Calculated properties

TiRuSb (titanium ruthenium antimonide) in Pnma by r2SCAN -> colour parameter L* 78, a* value -1, b* value 1, colour coordinate C* (CIELAB) 2
V4MoRu3 intermetallic in Pmmm by r2SCAN -> magnetization 0.15 T, spin polarization at the Fermi level 64 %